{"formula": "VMo3", "sg": "P4/mmm", "xc": "WC", "average DOS within approximately ±0.2 eV of the Fermi level [states/eV per atom]": 0.496, "average band velocity magnitude at E_F [10⁵ m/s]": 6.850}
{"formula": "TaIr2", "sg": "Cmcm", "xc": "DFT (r2SCAN)", "average DOS within approximately ±0.2 eV of the Fermi level [states/eV per atom]": 0.630, "direction-averaged Drude plasma frequency [eV]": 4.036, "(ρλ)_avg over directions [10⁻¹⁶ Ω m²]": 13.50}
{"formula": "CaPdCu", "sg": "Imma", "xc": "HSE12s", "average DOS within approximately ±0.2 eV of the Fermi level [states/eV per atom]": 0.264}
{"formula": "V2Pd", "sg": "P4/nmm", "case": "at 6 GPa", "xc": "DFT-PBEsol", "average DOS within approximately ±0.2 eV of the Fermi level [states/eV per atom]": 0.856}